Calculated properties

At the LDA level, MgIn2GeN4 (I-42m, no. 121) (-1.5% biaxial strain in the (100) plane, other dimensions held) shows a strain energy of 6.807 meV/atom and a mean biaxial stress (tension positive) of -5.350 GPa.

At the PET-OMAD-S (machine-learned potential) level, K2LiScI2Br4 (I4/m, no. 87) (+1.5% biaxial strain in the (110) plane) shows a strain energy of 1.479 meV/atom and a mean biaxial stress (tension positive) of 0.495 GPa.

According to MACE-MPA-0 (machine-learned potential), ScZnRhO4 (Imma, no. 74) (-0.75% biaxial strain in the (100) plane) has a strain energy of 0.906 meV/atom and a mean biaxial stress (tension positive) of -1.649 GPa.

According to vdW-DF-cx, Pb4SnS4Se (R-3m, no. 166) (+2% biaxial strain in the (0001) plane, other dimensions held) has a strain energy of 7.971 meV/atom and a mean biaxial stress (tension positive) of 2.416 GPa.